Simulation summary

ScPd2Si (space group Cmcm) | r2SCAN | E_f -0.94 eV atom⁻¹
orthorhombic BaNb₂O₄ (space group Pmmn) | r2SCAN+rVV10 | E_f -2.90 eV atom⁻¹
LaAlN2 (space group I-42d) | r2SCAN+rVV10 | E_f -1.48 eV atom⁻¹
cubic Sr₆CBi₂ (space group Fm3̄m) | r2SCAN | E_f -0.56 eV atom⁻¹